Calculated properties

tetragonal CaCo₄N₄Sr in I422 | PBEsol (remark: doubtful: the cell and its end members may not have kept one structure) | E_mix (ref. SrCo₂N₂ and CaCo₂N₂, both I4/mcm): 5.260 meV atom⁻¹